Computed values

Crystal; Case; Functional; Remark; Result
amorphous oxide of In and Zn in the atomic ratio 1:5; "Zn atom (bonded to 5 O; 3.89 Å from the defect) at an O vacancy holding one H (charge +1; as H on metal; the missing O was bonded to 4 Zn; nearest metals Zn at 1.9 Å, Zn at 2.0 Å, Zn at 2.2 Å, Zn at 2.3 Å and Zn at 2.7 Å)"; r2SCAN meta-GGA; "such values missed their lab check; a learned potential made the glass"; "C_Q (e²qQ/h) of ⁶⁷Zn 9.9 MHz; EFG tensor asymmetry 0.68"
amorphous oxide of Ga and Zn in the atomic ratio 1:1; "Zn atom (bonded to 4 O; 3.89 Å from the defect) at an O vacancy holding one H (charge -1; as H on metal; the missing O was bonded to 2 Ga and 1 Zn; nearest metals Ga at 1.2 Å, Ga at 1.8 Å, Zn at 2.1 Å, Ga at 3.4 Å and Ga at 3.7 Å)"; LAK on r2SCAN geometries; "such values missed their lab check; a learned potential made the glass; metals trap two of the electrons"; C_Q (e²qQ/h) of ⁶⁷Zn 26.0 MHz
amorphous Ga-Zn oxide (Ga:Zn = 1:5); "Zn atom (bonded to 4 O; 3.52 Å from the defect) at an O vacancy (charge +2; the missing O was bonded to 2 Ga and 1 Zn; nearest metals Ga at 1.9 Å, Zn at 2.2 Å, Zn at 3.3 Å, Zn at 3.5 Å and Zn at 3.5 Å)"; LAK on r2SCAN geometries; "such values missed their lab check; a learned potential made the glass; includes a lasting rearrangement of the glass"; C_Q (e²qQ/h) of ⁶⁷Zn -6.4 MHz
amorphous oxide of In and Zn in the atomic ratio 1:1; Zn atom (bonded to 4 O at 1.92 to 2.11 Å), melt-quench model no. 7, without defects; r2SCAN meta-GGA; "such values missed their lab check; a learned potential made the glass"; "C_Q (e²qQ/h) of ⁶⁷Zn 24.7 MHz; EFG tensor asymmetry 0.80"
amorphous oxide of In and Zn in the atomic ratio 2:1; "Zn atom (bonded to 4 O; 2.47 Å from the defect) at interstitial H (charge -1; as a hydroxyl; nearest metals Zn at 2.5 Å, Zn at 2.6 Å, Zn at 2.6 Å, In at 2.7 Å and In at 2.8 Å)"; LAK on r2SCAN geometries; "such values missed their lab check; a learned potential made the glass; it may ionize in a larger cell; metals trap two of the electrons, and in HSE06 such forms are almost never as stable as charge +1"; C_Q (e²qQ/h) of ⁶⁷Zn 38.6 MHz
amorphous In-Ga-Zn-O (In:Ga:Zn = 1:1:2); "Zn atom (bonded to 4 O; 3.94 Å from the defect) at interstitial H (charge -1; as H on metal; nearest metals Ga at 1.6 Å, In at 2.2 Å, Zn at 2.6 Å, Zn at 2.7 Å and Ga at 3.6 Å)"; LAK on r2SCAN geometries; "such values missed their lab check; a learned potential made the glass; usually not the lowest form at this charge; includes a lasting rearrangement of the glass"; C_Q (e²qQ/h) of ⁶⁷Zn -19.1 MHz
amorphous oxide of In and Zn in the atomic ratio 1:3; "Zn atom (bonded to 4 O; 3.58 Å from the defect) at an O vacancy with one H 2.2 Å away (charge -1; as H on metal; the missing O was bonded to 1 In and 3 Zn; the metals nearest to the vacant site are Zn at 1.6 Å, In at 1.9 Å, Zn at 2.1 Å, Zn at 2.2 Å and Zn at 3.2 Å)"; r2SCAN meta-GGA; "such values missed their lab check; a learned potential made the glass; the structure isn't a minimum in HSE06; it may ionize in a larger cell; metals trap two of the electrons, and in HSE06 such forms are almost never as stable as charge +1"; "C_Q (e²qQ/h) of ⁶⁷Zn 17.5 MHz; EFG tensor asymmetry 0.38"
amorphous In-Ga-Zn-O (In:Ga:Zn = 5:1:6); "Zn atom (bonded to 4 O; 3.66 Å from the defect) at interstitial H (charge -1; as a hydroxyl; nearest metals Zn at 2.5 Å, Zn at 2.6 Å, Ga at 2.6 Å, Zn at 2.7 Å and Zn at 3.0 Å)"; HSE06 on r2SCAN geometries; "such values missed their lab check; a learned potential made the glass; it may ionize in a larger cell; metals trap two of the electrons, and in HSE06 such forms are almost never as stable as charge +1; includes a lasting rearrangement of the glass"; C_Q (e²qQ/h) of ⁶⁷Zn 25.2 MHz
amorphous Ga-Zn oxide (Ga:Zn = 1:2); "Zn atom (bonded to 4 O; 3.71 Å from the defect) at an O vacancy holding one H (charge -1; as H on metal; the missing O was bonded to 1 Ga and 3 Zn; nearest metals Zn at 1.7 Å, Ga at 1.9 Å, Zn at 1.9 Å, Zn at 2.0 Å and Zn at 3.5 Å)"; LAK on r2SCAN geometries; "such values missed their lab check; a learned potential made the glass; it may ionize in a larger cell; metals trap two of the electrons, and in HSE06 such forms are almost never as stable as charge +1"; C_Q (e²qQ/h) of ⁶⁷Zn 19.5 MHz
a-InGaZnO4 obtained at a quenching rate of 3 K ps⁻¹; Zn atom (bonded to 4 O at 1.87 to 2.06 Å), melt-quench model no. 6, without defects; HSE06 on r2SCAN geometries; "such values missed their lab check; a learned potential made the glass"; C_Q (e²qQ/h) of ⁶⁷Zn 20.9 MHz
amorphous In-Ga-Zn-O (In:Ga:Zn = 3:1:2); "Zn atom (bonded to 5 O; 3.76 Å from the defect) at an O vacancy with one H 2.0 Å away (charge -1; as H on metal; the missing O was bonded to 3 In; the metals nearest to the vacant site are In at 1.7 Å, In at 1.7 Å, In at 2.2 Å, Ga at 3.6 Å and Ga at 3.6 Å)"; r2SCAN meta-GGA; "such values missed their lab check; a learned potential made the glass; metals trap two of the electrons, and in HSE06 such forms are almost never as stable as charge +1"; "C_Q (e²qQ/h) of ⁶⁷Zn 12.1 MHz; EFG tensor asymmetry 0.88"
amorphous In-Ga-Zn-O (In:Ga:Zn = 2:1:3); "Zn atom (bonded to 4 O; to 5 O without the defect; 3.02 Å from the defect) at an O vacancy (charge +2; the missing O was bonded to 2 In and 2 Zn; nearest metals In at 2.3 Å, In at 2.6 Å, Zn at 2.7 Å, Zn at 3.0 Å and Zn at 3.1 Å)"; LAK on r2SCAN geometries; "such values missed their lab check; a learned potential made the glass"; C_Q (e²qQ/h) of ⁶⁷Zn -16.4 MHz